Task: estimate the PBEsol, at 300 K with vibrations result for Ca3Zn6Ga5 in Immm, no. 71.
Answer: volume at 300 K with vibrations by PBEsol 18.40 Å³ per atom

Task: estimate the HSE06 result for Tl2SeCl6 in Fm-3m.
Answer: calculated band gap 3.05 eV